First-principles data

We ran HISS on a Zr substitutional on Ti (Zr_Ti) in Al₂AuTi (No. 123) (Zr doping level: 12.5%) and found that its average DOS within approximately ±0.4 eV of the Fermi level is 0.330 states/eV per atom.
We ran DFT-LDA on a Ga substitutional on Ge (Ga_Ge) (next to 5 Ni and 4 Pt) in Ni₃PtGe₂ (No. 99) (Ga doping level: 25%) and found that its average DOS within approximately ±0.4 eV of the Fermi level is 0.355 states/eV per atom.